DFT results

r2SCAN+rVV10 predicts that C6H2O2Br4 (P2_1/c) has a formation energy from the elements of -0.17 eV per atom. r2SCAN+rVV10 gives CaInSnBi intermetallic (Pmmm) a formation energy from the elements of -0.43 eV per atom. DFT-r2SCAN gives MoNi3Zn2 intermetallic (P4/mmm) a formation energy from the elements of -0.16 eV per atom. DFT-r2SCAN predicts that Li-natrolite (Li2Al2Si3O10·2H2O) has a formation energy from the elements of -2.50 eV per atom. DFT-r2SCAN gives Sc5Rh intermetallic (C2/m) a formation energy from the elements of -0.33 eV per atom. DFT-r2SCAN gives Ca3Mg2In4 intermetallic (C2/m) a formation energy from the elements of -0.46 eV per atom. r2SCAN+U gives the silver copper fluoride Ag2Cu2F7 (C2/m) a formation energy from the elements of -1.60 eV per atom. DFT-r2SCAN predicts that BaLa2MnN4 (Cmcm) has a formation energy from the elements of -1.13 eV per atom.